Calculated properties

When KLaCs2I6 (space group R3) is calculated with PET-OMAD-S+D3(BJ) (machine-learned potential) (remark: doubtful: it relaxed to a cell whose proportions differ from the given one's by over 8%), the E_form is -1.73 eV atom⁻¹.
When tetragonal AlIn₂Ca₃ (space group #123) is calculated with BEEF-vdW, the E_form is -0.36 eV atom⁻¹.
We ran optB88-vdW on Ni2SnIn (space group P4/mmm) and found that its E_form is -0.03 eV atom⁻¹.
We ran DFT (LDA) on tetragonal NiMnPt₂Co₄Cu₄ (space group #139) (remark: doubtful: it includes the strain energy of another functional's geometry) and found that its E_form is 0.15 eV atom⁻¹.
When rhombohedral RbNCO (space group #160) is calculated with DFT-PBEsol, the E_form is -1.01 eV atom⁻¹.
We ran DFT-r2SCAN on trigonal Co₃Fe₂Ge (space group #164) and found that its E_form is -0.22 eV atom⁻¹.
When hexagonal MoHfC₂ (space group #194) is calculated with DFT-PBEsol, the E_form is -0.64 eV atom⁻¹.
When tetragonal GaIrZr₄ (space group #97) is calculated with PET-OMat-S (machine-learned potential), the E_form is -0.53 eV atom⁻¹.